Computed values

According to PBE+D3(BJ), 1T-hafnium diselenide (+1.6% biaxial strain in the (0001) plane, other dimensions held) has an average nearest-neighbor distance of 2.680 Å, a distance from hafnium to the closest atom in its first coordination shell of 2.680 Å and a longest Hf–X distance (X = first-shell neighbor) of 2.680 Å.
According to SevenNet-0 (machine-learned potential), ordered Mg0.5Zn0.5Te0.25Se0.75 (space group Fmm2) (-0.75% biaxial strain in the (001) plane) has an E_strain of 0.472 meV/atom and a mean in-plane stress σ∥ (positive = tensile) of -0.379 GPa.
At the PBE level, ZrTiN2 (space group P4/mmm) (-2.4% biaxial strain in the (001) plane) shows a V/N of 10.6 Å3/atom.
At the PBE level, InPS3 (space group Immm) shows a density of 3.069 g/cc, an average nearest-neighbor distance of 2.288 Å, an a-axis length of 7.128 Å, a lattice parameter c of 9.061 Å and a mean distance d_avg of the 4 nearest atoms from the In site of 3.291 Å.